Calculated properties

DFT-r2SCAN run on rhombohedral Sn3WP6O24 (space group R3) finished: modulus of elasticity in shear = 40.5 GPa, Young's modulus E = 98.6 GPa, Poisson ratio = 0.22, density ρ = 3.93 g/cm^3, bulk modulus (K) = 57.9 GPa, elastic anisotropy (universal index) = 0.70